First-principles data

compound, symmetry, case, functional, remark, result
RbCdSbBr3Cl3, P1, -0.8% uniaxial strain along [100], r²SCAN0+SOC, -, calculated lowest direct bandgap 4.554 eV
TaZrS3Te, "P3m1, no. 156", -, r²SCAN+D3(BJ), -, density of states within about 0.2 eV of the Fermi energy 0.539 states/eV per atom; polycrystalline shear modulus in the Voigt-Reuss-Hill approximation 23.60 GPa; VRH-averaged elastic modulus E 60.38 GPa; elastic stiffness constant C11 153.3 GPa; elastic stiffness constant C12 52.08 GPa; elastic stiffness constant C13 9.21 GPa
Ag2ScBO4, "I-4, no. 82", at the lattice parameters of Ag2AlBO4, hybrid DFT (HSE06), -, calculated VBM–CBM gap 2.31 eV
GaAl2As2Sb, "Pm, no. 6", -, DFT (r2SCAN), -, lowest Γ-point phonon frequency excluding acoustic modes (imaginary reported as negative) 48.94 cm^-1
ZnCd2, Fm-3m, -, optB88-vdW, without LO-TO splitting, ω_max(Γ) 137 cm^-1
ZrTiNi, "P4/nmm, no. 129", at the lattice parameters of ZrTiPd, BLYP, -, density of states within about 0.2 eV of the Fermi energy 1.407 states/eV per atom
Cs2TeO4, "I-42m, no. 121", -, DFT-PBEsol, -, effective mass of electrons 0.83 m₀
LaYPd2Ga2, "P-3m1, no. 164", at the lattice parameters of LaScPd2Ga2, DFT-PBEsol, -, ρλ along the c-axis 13.52 10⁻¹⁶ Ω m²
BaAg2GeSSe3, "P1, no. 1", uniaxial [100] strain of -1%, DFT-PBEsol, -, lowest Γ-point phonon frequency excluding acoustic modes (imaginary reported as negative) 30.03 cm^-1
L21 MnCo2Al, -, +0.8% (001) biaxial strain, hybrid DFT (HSE06), -, density of states within about 0.2 eV of the Fermi energy 0.401 states/eV per atom; near-EF spin polarization -35.06 %; maximum spin magnetic moment on a single atom 3.980 μ_B
Ag2Cu3Al2, C2/m, "-3% uniaxial strain along [001], other dimensions held", PET-MAD-S 1.6 (machine-learned potential), without LO-TO splitting, ω_max(Γ) 305 cm^-1
InAu2AsS4, "P1, no. 1", at the lattice parameters of InAu2AsSe4, HLE17, -, calculated lowest direct bandgap 1.861 eV